Calculated properties

Crystal & System & Method & Remark & C_Q(¹⁷O) [MHz] \\
\hline
amorphous InGaZnO4 (cooled at 270 K/ps) & O atom (bonded to 3 In and 1 Zn; 3.20 Å from the defect) at an O vacancy holding one H (charge -1; as H on metal; the missing O was bonded to 1 In, 1 Ga and 1 Zn; nearest metals Zn at 1.6 Å, In at 2.0 Å, Ga at 2.5 Å, Zn at 3.1 Å and Zn at 3.5 Å) & LAK on r2SCAN geometries & such values missed their lab check; a learned potential made the glass; it may ionize in a larger cell; metals trap two of the electrons, and in HSE06 such forms are almost never as stable as charge +1; includes a lasting rearrangement of the glass & -1.33 \\